Simulation summary

## Rh(100) deposited on CaZrO3(100)
r2SCAN+rVV10 results
remark: this method failed a lab check: work of separation
work of separation: 1.95 J/m²

## WSe2(0001) deposited on AgScO2(0001)
r2SCAN+rVV10 results
work of separation: 0.922 J/m²
shortest distance across: 2.47 Å
interface dipole: 0.0858 eV